At the r2SCAN+rVV10 level, the Clᵢ defect in rock-salt PbSe shows a distance from the Cl atom to its nearest neighbour, Pb (charge -1) of 2.81 Å.